{"formula": "monoclinic Ba2Pt3O8", "sg": "C2/m", "case": "(100) surface plane", "xc": "DFT (r2SCAN)", "VBM depth below vacuum [eV]": 1.82}
{"formula": "UO2(SO4)", "sg": "C2/m", "case": "(001) surface", "xc": "r2SCAN+rVV10", "VBM depth below vacuum [eV]": 8.51}